Simulation summary

NbV4Mn5 in P4/mmm
functional: r2SCAN meta-GGA
net moment: 0.0 μB per atom